DFT results

Within DFT (r2SCAN), CrFeMnLaN4 (space group No. 25) is found to have a mass density of 6.73 g/cm3, a decomposition energy (negative if stable) of 119 meV/atom, an E_coh of 5.06 eV per atom and a DOS(E_F) of 0.31 per eV per atom.
Within DFT (r2SCAN), Hf2MnCaSe6 (space group No. 149) is found to have a mass density of 5.73 g/cm3 and an E_coh of 4.86 eV per atom.
Ni3La4Ca2N6 (space group No. 107) was studied in DFT (r2SCAN), where its mass density equals 5.94 g/cm3, its decomposition energy (negative if stable) equals 15 meV/atom, its E_coh equals 5.29 eV per atom and its DOS(E_F) equals 0.06 per eV per atom.
Within r2SCAN+rVV10, YZrAsS5 (space group P21) is found to have a mass density of 4.23 g/cm3, a decomposition energy (negative if stable) of 60 meV/atom and an E_coh of 5.05 eV per atom.
AlYB2O6 (space group No. 19) was studied in r2SCAN+U, where its mass density equals 4.30 g/cm3.
Zn2Y2Se5 (space group No. 12) was studied in r2SCAN+rVV10, where its mass density equals 4.95 g/cm3, its decomposition energy (negative if stable) equals 83 meV/atom and its E_coh equals 4.34 eV per atom.
Within DFT (r2SCAN), CuSc3O6 (space group Ia-3) is found to have a mass density of 4.28 g/cm3, a decomposition energy (negative if stable) of 76 meV/atom and an E_coh of 6.28 eV per atom.
TiMg3ScSb4 (space group No. 194) was studied in r2SCAN+rVV10, where its mass density equals 5.08 g/cm3, its decomposition energy (negative if stable) equals 138 meV/atom, its E_coh equals 3.38 eV per atom and its DOS(E_F) equals 0.35 per eV per atom.
SrAcFeTaO6 (space group Pc) was studied in r2SCAN+U, where its mass density equals 8.08 g/cm3 and its decomposition energy (negative if stable) equals -9 meV/atom.
SnFe5 (space group No. 65) was studied in DFT (r2SCAN), where its mass density equals 8.36 g/cm3, its decomposition energy (negative if stable) equals 54 meV/atom, its E_coh equals 4.38 eV per atom and its DOS(E_F) equals 0.68 per eV per atom.
AlInSr2O5 (space group No. 14) was studied in DFT (r2SCAN), where its mass density equals 5.23 g/cm3, its decomposition energy (negative if stable) equals 10 meV/atom and its E_coh equals 5.47 eV per atom.
TiCa2Se4 (space group No. 1) was studied in DFT (r2SCAN), where its mass density equals 4.14 g/cm3, its decomposition energy (negative if stable) equals 47 meV/atom, its E_coh equals 4.55 eV per atom and its DOS(E_F) equals 0.12 per eV per atom.